Ca2ZnAuN (#123) by SevenNet-l3i5 (machine-learned potential) → formation energy -0.62 eV per atom
Fe2Co (P-3m1), +3% biaxial strain in the (0001) plane by HSE → computed band gap 0.00 eV
full-Heusler MnCo2Al by HSE12s (remark: doubtful) → lowest optical phonon at the zone centre (negative if imaginary) 176.1 cm⁻¹
PdCu2 (#12) by r2SCAN+D3(BJ)-ATM → volume 12.6 Å³ per atom
MgV2Br6 (#12), constrained to the MgV2Cl6 lattice by HISS → computed band gap 4.46 eV
Ta6C5 (C2/m), -1% biaxial strain in the (001) plane by r²SCAN → density of states within about 0.4 eV of the Fermi level 0.304 states/eV per atom, energy relative to the unstrained cell 4.017 meV/atom, mean in-plane stress, positive in tension -5.559 GPa
MgCdSnS3 (#156) by HSEsol → computed smallest direct gap 1.695 eV
ordered Cu2GeSe0.5S0.5Te2 (#8) by r²SCAN → mean distance from Se to its 4 nearest neighbours 2.466 Å, mean distance from S to its 4 nearest neighbours 2.352 Å